Crystal & Space group & Case & Theory & Energy of cleavage [J/m^2] \\
\hline
PtSe$_{4}$Sn & C2/m, monoclinic & 2D sheet, thickness 1 layer & PBE+D3(BJ) & 0.43 \\